Computed values

## V₃Si₄Ge₂ in C2, #5
HSE results
density of states within about 0.2 eV of the Fermi energy: 0.337 states/eV per atom

## NpPt2Ge2 in I4/mmm
HSE results
remark: not the ground state
density of states within about 0.2 eV of the Fermi energy: 0.431 states/eV per atom
electron spin polarization in an energy window around E_F: -5.06 %
maximum spin magnetic moment on a single atom: 3.828 Bohr magnetons